Computed values

We ran rev-vdW-DF2 on solid Ta(C2H6NO)2(NMe2)3 (C2H6NO has SMILES CN(C)[O-]) (molecular crystal, space group P21/c, 4 formula units per primitive cell) and found that its calculated density is 1.708 g cm⁻³ and its unique-axis lattice constant is 13.050 Å. We ran rev-vdW-DF2 on solid Nb(NMe2)4Cl (molecular solid in P21/c, primitive cell of 4 formula units, assumed to pack like the corresponding tantalum compound) and found that its calculated density is 1.441 g cm⁻³ and its unique-axis lattice constant is 11.488 Å. When Ni lattice sites left vacant at random in Ni<sub>2</sub>Si in Pnma (Ni-site fraction 9%, overall site fraction 6.2/100) is calculated with PBEsol, the crystal density is 7.21 g cm⁻³ and the volumetric strain with respect to the ideal crystal with an equal number of sites (error bar of at least 0.5 percentage points) is -2.4 %. When atomic site-swapping disorder in TiSi<sub>2</sub> in Cmcm (chemical long-range order 0.75 on a scale from 0 for random to 1 for ordered) is calculated with PBEsol, the crystal density is 4.02 g cm⁻³ and the volumetric strain with respect to the ideal crystal with an equal number of sites (error bar of at least 0.5 percentage points) is 2.8 %. We ran r²SCAN+rVV10 on polar orthorhombic (Pca21) HfO2 with Sc on 6.25% of the cation sites and F on 3.12% of the anion sites (stress-free, one quasi-random Hf30Sc2O62F2 cell) and found that its crystal density is 10.143 g cm⁻³ and its effective polar phonon frequency is 313 cm^-1. When W randomly substituted for Ta in TaC in Fm-3m (Ta-site fraction 24%, overall site fraction 12.0/100) is calculated with PBEsol, the crystal density is 14.9 g cm⁻³ and the volumetric strain with respect to the ideal crystal with an equal number of sites (error bar of at least 0.5 percentage points) is -1.5 %. We ran r²SCAN+rVV10 on charge-compensated La-doped tetragonal Hf<sub>0.5</sub>Zr<sub>0.5</sub>O<sub>2</sub> (P42/nmc) with La on 6.25% of cation sites and vacancies on 1.56% of O sites (ε<sub>xx</sub> = ε<sub>yy</sub> = +3% referred to the polar phase's (111) plane, this phase's own lowest-energy orientation, one SQS realization, Hf<sub>15</sub>Zr<sub>15</sub>La<sub>2</sub>O<sub>63</sub>) (remark: the tetragonal cell is distorted, and is tetragonal only on average) and found that its crystal density is 7.913 g cm⁻³ and its effective polar phonon frequency is 240 cm^-1. When randomly placed interstitial N atoms in RhAl in Pm-3m (11.8 per 100 lattice sites) is calculated with PBEsol (remark: a cell changed shape, which a film might not allow; not fully relaxed), the crystal density is 7.79 g cm⁻³ and the volumetric strain with respect to the ideal crystal with an equal number of sites (error bar of at least 0.5 percentage points) is 8.3 %.